Calculated properties

Within band alignment (HSE06, as a correction to r2SCAN+rVV10), the (010) surface plane of AlCdSbTe in Pmn2$_1$, #31 (against: Si) is found to have a barrier for electrons from silicon by HSE06 at the most stable face of 0.99 eV, a barrier for holes from silicon by HSE06 at the most stable face of -0.28 eV and a limiting barrier from silicon by HSE06 of -0.28 eV.